With HSE06, we obtain for manganese substituting for boron in BN in F4̄3m, No. 216 (charge +1, spin 1/2, about D2d symmetry, nucleus: Mn with 4 N at 1.75 Å, part of the defect and with the most spin) (remark: transition-metal guests' couplings missed their lab check; the orbital term is left out, and may be large) a ⁵⁵Mn isotropic hyperfine coupling constant of -53.8 MHz and a uniaxial hyperfine parameter b of manganese-55 (defined by A∥ = a + 2b) of 148 MHz.